{"formula": "a-Ga2O3-SnO2-ZnO (36.8 mol% ZnO and 22.7 mol% Ga2O3, balance SnO2)", "xc": "DFT-r2SCAN", "remark": "a learned potential made the glass", "static dielectric constant": 13.6}
{"formula": "amorphous Si79Zr21 oxynitride with 77% N", "xc": "r2SCAN+rVV10", "remark": "a learned potential made the glass", "mass density [g/cc]": 3.550, "elastic modulus (E) [GPa]": 188, "mean cation coordination number": 4.38, "average bond distance [angstrom]": 1.853, "per-atom formation energy [eV/atom]": -1.58}
{"formula": "Mo0.8Zr0.2 amorphous alloy", "xc": "DFT-r2SCAN", "remark": "a learned potential made the glass", "mass density [g/cc]": 9.056, "mean number of nearest neighbours": 12.8, "average bond distance [angstrom]": 2.955, "per-atom formation energy [eV/atom]": 0.252}
{"formula": "amorphous In61Sn39 oxide", "xc": "r2SCAN with HSE06's shift", "remark": "a learned potential made the glass", "refractive index (633 nm)": 2.120}
{"formula": "amorphous Al58Hf42 oxide", "xc": "DFT-r2SCAN", "remark": "a learned potential made the glass", "static dielectric constant": 13.4}
{"formula": "amorphous Ti85Ge15 oxide", "xc": "r2SCAN with HSE06's shift", "remark": "a learned potential made the glass", "computed band gap energy by the Tauc method [eV]": 4.03, "refractive index (633 nm)": 2.294}
{"formula": "a-Ga10Ge6S84", "xc": "a learned potential", "mass density [g/cc]": 2.344, "total atomic number density [atoms/nm³]": 36.90, "mean number of nearest neighbours per atom": 2.35}
{"formula": "a-TiO2-HfO2-Al2O3 (36.1 mol% HfO2 and 9.3 mol% Al2O3, balance TiO2)", "xc": "DFT-r2SCAN", "remark": "a learned potential made the glass", "static dielectric constant": 23.5}
{"formula": "amorphous Si53Ca27Ti20 oxide", "xc": "r2SCAN+rVV10", "remark": "a learned potential made the glass", "mass density [g/cc]": 2.849, "elastic modulus (E) [GPa]": 68.7, "mean cation coordination number": 4.83, "average bond distance [angstrom]": 1.957, "per-atom formation energy [eV/atom]": -3.15}
{"formula": "a-HfO2-ZnO (37 mol% ZnO, balance HfO2)", "xc": "r2SCAN with HSE06's shift", "remark": "a learned potential made the glass", "computed band gap energy by the Tauc method [eV]": 4.89, "refractive index (633 nm)": 2.038}
{"formula": "amorphous Si69Y19Al12 oxynitride with 18% N", "xc": "DFT-r2SCAN", "remark": "a learned potential made the glass", "static dielectric constant": 7.94}
{"formula": "a-Si0.89Al0.11O1.945", "xc": "r2SCAN with HSE06's shift", "remark": "a learned potential made the glass", "computed band gap energy by the Tauc method [eV]": 7.44, "refractive index (633 nm)": 1.477}